Calculated properties

At the r²SCAN molecular dynamics level, the recoil ejection of CuBr from the surface of initially clean Cu(111) with 4.6 Br atoms added per nm² (whole CuBr group kicked away from the surface along its normal, ligands shared with neighbours included, 9 Cu-Cu and 2 Br-Cu surface bonds, Cu 2.02 Å below the topmost atom, 0.66 nm² slab cell at 0 K, single trajectory, 5.127 eV recoil) shows a CuBr height at 22.05 fs relative to its initial position of 0.560 Å, a CuBr height at 43.8 fs relative to its initial position of 1.07 Å, a CuBr height at 66.62 fs relative to its initial position of 1.55 Å, a CuBr height at 93.24 fs relative to its initial position of 2.03 Å, a CuBr height at 128.9 fs relative to its initial position of 2.56 Å and a CuBr height at 168.9 fs relative to its initial position of 3.01 Å.